First-principles data

A sheet of Mo$_{2}$S$_{3}$Se in P2$_{1}$/m, #11 (1L) was studied in DFT (r2SCAN) (remark: doubtful: it includes the strain energy of another functional's geometry), where its enthalpy of formation equals -0.91 eV/atom.
Ta3NbAs6P2 in Cm was studied in DFT-PBE, where its enthalpy of formation equals -0.52 eV/atom.
Within DFT-PBE, TaNbN2 in Pmm2 (remark: doubtful: it includes the strain energy of another functional's geometry) is found to have an enthalpy of formation of -1.15 eV/atom.
Within rSCAN, Ti$_{3}$HfO$_{8}$ in Immm, #71 (remark: doubtful: it includes the strain energy of another functional's geometry) is found to have an enthalpy of formation of -3.41 eV/atom.
Within DFT (LDA), a sheet of Sn2GeTe6 is found to have an enthalpy of formation of 0.05 eV/atom.
Hf2CSi in Pmc21 was studied in DFT-PBEsol, where its enthalpy of formation equals -0.45 eV/atom.
Ba2ZrTiO6 in Fm-3m was studied in DFT (LDA) (remark: doubtful: it includes the strain energy of another functional's geometry), where its enthalpy of formation equals -3.59 eV/atom.
Within DFT-PBE, Ge$_{4}$HfSn$_{2}$SiO$_{16}$ in P1, #1 (remark: doubtful: it includes the strain energy of another functional's geometry) is found to have an enthalpy of formation of -1.77 eV/atom.
Within DFT-PBEsol, Ga$_{3}$InAs$_{2}$Sb$_{2}$ in P3m1, #156 (remark: doubtful: it includes the strain energy of another functional's geometry) is found to have an enthalpy of formation of -0.13 eV/atom.
ZrScAg3Hg3 in Pm was studied in r²SCAN+D3(BJ) (remark: doubtful: it includes the strain energy of another functional's geometry), where its enthalpy of formation equals -0.18 eV/atom.
Ge$_{4}$TeSe$_{3}$ in R3m, #160 was studied in DFT (LDA), where its enthalpy of formation equals -0.16 eV/atom.
Within DFT-PBE, Al$_{3}$NiFe$_{2}$ in P$\bar{3}$m1, #164 (remark: doubtful: it includes the strain energy of another functional's geometry) is found to have an enthalpy of formation of -0.43 eV/atom.
Within DFT-PBEsol, Lu2Co3Ru3B4 in Cmmm is found to have an enthalpy of formation of -0.49 eV/atom.
Within DFT (r2SCAN), Sc5InN6 in P-3m1 is found to have an enthalpy of formation of -1.82 eV/atom.
Within DFT (r2SCAN), Ge3SSeTe in #156 is found to have an enthalpy of formation of -0.11 eV/atom.
Mo2CuNiAl8 in P4/mmm was studied in DFT (LDA), where its enthalpy of formation equals -0.25 eV/atom.